## F⁻ attack on a Ge(OH)F2-OGe(OH)3 cluster representing GeO2 with Ge–O bond rupture in aqueous medium, 3 extra explicit H2O, [etchant] = 1 M, associative pathway
LC-ωPBE-D3(BJ)/SMD//B3LYP-D4 results
remark: this method missed its lab check
G_rel of the reactant complex (RC) at 25 °C, with the infinitely separated reactants set to zero: 9.2 kJ mol⁻¹
Gibbs free energy of the first intermediate (adduct) relative to the separated reactants at 25 °C: -30.2 kJ mol⁻¹
G_rel(TS2) at 25 °C (Ge–O bond making, isolated reactants = 0): -18.2 kJ mol⁻¹
Gibbs free energy change from the separated reactants to the second intermediate, an adduct, at 25 °C: -30.1 kJ mol⁻¹
G_rel of the 3rd TS (3 H transfers, T = 25 °C, separated reactants as reference): -7.4 kJ mol⁻¹
Gibbs free energy of the third intermediate (adduct) relative to the separated reactants at 25 °C: -17.7 kJ mol⁻¹

## acid hydrolysis of the In–As bond in the InAs cluster model InCl2(H2O)-AsH2 by aqueous H3O⁺, hydrolytic pathway, 1 M etchant, 3 added explicit waters
ωB97M-V/SMD//B3LYP-D4 results
remark: this method missed its lab check; includes the metal's uptake of water; the metal may hold too few waters
G_rel of the reactant complex (RC) at 25 °C, with the infinitely separated reactants set to zero: 30.4 kJ mol⁻¹
free energy ΔG at 25 °C of the first activated complex, for transfer of H, taking the separated reactants as zero: 77.5 kJ mol⁻¹
Gibbs energy of the reaction intermediate referenced to the infinitely separated reactants (bond still intact, nothing newly coordinated to the metal except water, 25 °C): 14.0 kJ mol⁻¹
ΔG of the product complex vs. separated reactants (25 °C): 14.0 kJ mol⁻¹

## aqueous cleavage of the Si-O bond of Si(OSiH3)2F-OSiH3 (a cluster model of SiO2) by water (helped by NH4⁺), 3 extra explicit H2O, [etchant] = 1 M, associative pathway
PBE0-D3(BJ)/SMD//B3LYP-D4 results
remark: this method missed its lab check
G_rel of the reactant complex (RC) at 25 °C, with the infinitely separated reactants set to zero: 36.6 kJ mol⁻¹
first transition-state free energy referenced to the reactants at infinite separation (silicon–oxygen bond formation, 25 °C): 59.3 kJ mol⁻¹
Gibbs free energy of the first intermediate (adduct) relative to the separated reactants at 25 °C: 48.6 kJ mol⁻¹
Gibbs free energy change from the separated reactants to the second intermediate, an adduct, at 25 °C: 64.1 kJ mol⁻¹
Gibbs free energy of the third intermediate (adduct) relative to the separated reactants at 25 °C: 66.5 kJ mol⁻¹
ΔG of the product complex vs. separated reactants (25 °C): 32.1 kJ mol⁻¹

## the aqueous cleavage of the B-O bond of B(OH)2-OSi(OH)3 (a cluster model of borosilicate glass) by OH⁻ with N(CH3)4⁺, 3 further explicit waters, etchant at 1 mol/L, its parts already together, associative path
ωB97M-V/SMD//B3LYP-D4 results
remark: this method missed its lab check
G_rel of the reactant complex (RC) at 25 °C, with the infinitely separated reactants set to zero: -28.8 kJ mol⁻¹
first transition-state free energy with respect to infinitely separated reactants (boron–oxygen bond formation and hydrogen transfer, 25 °C): 3.3 kJ mol⁻¹
G_rel of the intermediate (adduct, 25 °C, separated reactants as reference): -35.3 kJ mol⁻¹
free energy of the second transition state (B–O bond breaking) relative to the isolated reactants at 25 °C: 0.2 kJ mol⁻¹
ΔG of the product complex vs. separated reactants (25 °C): -32.0 kJ mol⁻¹

## aqueous cleavage of the Si-O bond of SiF3-OPO(OH)2 (a cluster model of phosphosilicate glass) by water (helped by H3PO4), 3 extra explicit H2O, [etchant] = 1 M, associative pathway
LC-ωPBE-D3(BJ)/SMD//B3LYP-D4 results
remark: this method missed its lab check
G_rel of the reactant complex (RC) at 25 °C, with the infinitely separated reactants set to zero: -3.3 kJ mol⁻¹
first transition-state free energy referenced to the reactants at infinite separation (silicon–oxygen bond formation, 25 °C): 0.4 kJ mol⁻¹
Gibbs free energy of the first intermediate (adduct) relative to the separated reactants at 25 °C: -22.2 kJ mol⁻¹
G(TS2) − G(separated reactants) for H transfer at 25 °C: -11.2 kJ mol⁻¹
Gibbs free energy change from the separated reactants to the second intermediate, an adduct, at 25 °C: -35.5 kJ mol⁻¹
G(TS3, Si-O breaking) − ΣG(isolated reactants) at 25 °C: -6.5 kJ mol⁻¹

## aqueous SiH2(SiH3)–Br + H2O reaction (Si–Br cleavage, cluster model of Si following a halogen etch), associative reaction in pure water with 3 more waters included explicitly
DLPNO-CCSD(T)/CBS//B3LYP-D4 plus ωB97M-V/SMD solvation results
remark: this method missed its lab check
G_rel of the reactant complex (RC) at 25 °C, with the infinitely separated reactants set to zero: 26.3 kJ mol⁻¹
G_rel of the intermediate (adduct, 25 °C, separated reactants as reference): 17.0 kJ mol⁻¹
ΔG of the product complex vs. separated reactants (25 °C): -2.6 kJ mol⁻¹

## the aqueous cleavage of the Si-As bond of Si(OH)3-AsH2 (a cluster model of arsenic-doped silicon) by HF, 3 further explicit waters, etchant at 1 mol/L, associative path
r²SCAN-D4/SMD//B3LYP-D4 results
remark: this method missed its lab check
G_rel of the reactant complex (RC) at 25 °C, with the infinitely separated reactants set to zero: 14.8 kJ mol⁻¹
first transition-state free energy referenced to the reactants at infinite separation (silicon–fluorine bond formation, 25 °C): 53.9 kJ mol⁻¹
Gibbs free energy of the first intermediate (adduct) relative to the separated reactants at 25 °C: 31.4 kJ mol⁻¹
free energy of the second transition state (Si–As bond breaking) relative to the isolated reactants at 25 °C: 49.7 kJ mol⁻¹
G_rel of intermediate 2 after bond scission and attachment of a new group to the center (25 °C, reference: separated reactants): 26.5 kJ mol⁻¹
ΔG of the product complex vs. separated reactants (25 °C): -85.5 kJ mol⁻¹

## F⁻ attack on an Y(OH)2(H2O)-OY(OH)2(H2O) cluster representing Y2O3 with Y–O bond rupture in aqueous medium, pathway with the entering group first bound to the metal, at 1 M etchant with 3 more explicit waters
r²SCAN-D4/SMD//B3LYP-D4 results
remark: this method missed its lab check; includes the metal's uptake of water; the metal may hold too few waters; forms with a further bridge, which can be much lower, were left out
G_rel of the reactant complex (RC) at 25 °C, with the infinitely separated reactants set to zero: -57.5 kJ mol⁻¹
first transition-state free energy referenced to the reactants at infinite separation (yttrium–fluorine bond formation, 25 °C): -15.2 kJ mol⁻¹
relative free energy of the pre-cleavage intermediate carrying a new non-aqua ligand on the metal (25 °C, sum of isolated reactants set to zero): -79.6 kJ mol⁻¹
free energy of the second transition state (Y–O bond breaking) relative to the isolated reactants at 25 °C: -19.4 kJ mol⁻¹
ΔG of the product complex vs. separated reactants (25 °C): -21.0 kJ mol⁻¹

## neutral Ge–Si bond hydrolysis in GeH(SiH3)F–SiH3 (SiGe cluster model) in water, associative reaction in pure water with 3 more waters included explicitly
ωB97M-V/SMD//B3LYP-D4 results
remark: this method missed its lab check
G_rel of the reactant complex (RC) at 25 °C, with the infinitely separated reactants set to zero: 16.5 kJ mol⁻¹
Gibbs free energy of the first intermediate (adduct) relative to the separated reactants at 25 °C: 12.6 kJ mol⁻¹
relative Gibbs energy of TS2 (Ge-Si cleavage and H transfer, 25 °C, separated reactants = 0): 163.7 kJ mol⁻¹
G_rel of intermediate 2 after bond scission and attachment of a new group to the center (25 °C, reference: separated reactants): 159.0 kJ mol⁻¹
G_rel of the 3rd TS (2 H transfers, T = 25 °C, separated reactants as reference): 159.7 kJ mol⁻¹
ΔG of the product complex vs. separated reactants (25 °C): -5.1 kJ mol⁻¹

## neutral Al–N bond hydrolysis in Al(OH)2(H2O)–NHAl(OH)2(H2O) (AlN cluster model) in water, pure-water hydrolysis, 3 explicit water molecules added
DLPNO-CCSD(T)/CBS//B3LYP-D4 plus ωB97M-V/SMD solvation results
remark: this method missed its lab check; includes the metal's uptake of water; the metal may hold too few waters; forms with a further bridge, which can be much lower, were left out
G_rel of the reactant complex (RC) at 25 °C, with the infinitely separated reactants set to zero: -8.8 kJ mol⁻¹
ΔG‡ (Al–N cleavage, 25 °C, vs. separated reactants): 55.9 kJ mol⁻¹
ΔG of the product complex vs. separated reactants (25 °C): -45.4 kJ mol⁻¹

## wet-etch step in which aqueous HF2⁻ breaks the Si-H bond of the silicon model cluster SiH(SiH3)2-H, no further explicit waters, etchant at 1 mol/L, associative path
ωB97M-V/SMD//B3LYP-D4 results
remark: this method missed its lab check; with so few waters the separated reactants lie too high, so the etchant seems too reactive
G_rel of the reactant complex (RC) at 25 °C, with the infinitely separated reactants set to zero: 23.1 kJ mol⁻¹
first transition-state free energy referenced to the reactants at infinite separation (silicon–fluorine bond formation, 25 °C): 75.1 kJ mol⁻¹
G_rel of the intermediate (adduct, 25 °C, separated reactants as reference): 50.1 kJ mol⁻¹
ΔG(TS2, Si–H cleavage + H transfer) vs. separated reactants at 25 °C: 65.2 kJ mol⁻¹
ΔG of the product complex vs. separated reactants (25 °C): -61.0 kJ mol⁻¹

## neutral Ge–Si bond hydrolysis in GeHF2–SiH3 (SiGe cluster model) in water, associative reaction in pure water with 3 more waters included explicitly
DLPNO-CCSD(T)/CBS//B3LYP-D4 plus ωB97M-V/SMD solvation results
remark: this method missed its lab check
G_rel of the reactant complex (RC) at 25 °C, with the infinitely separated reactants set to zero: 21.4 kJ mol⁻¹
first transition-state free energy with respect to infinitely separated reactants (germanium–oxygen bond formation and hydrogen transfer, 25 °C): 78.1 kJ mol⁻¹
G_rel of the intermediate (adduct, 25 °C, separated reactants as reference): 48.5 kJ mol⁻¹
relative Gibbs energy of TS2 (Ge-Si cleavage and H transfer, 25 °C, separated reactants = 0): 178.1 kJ mol⁻¹
ΔG of the product complex vs. separated reactants (25 °C): 8.7 kJ mol⁻¹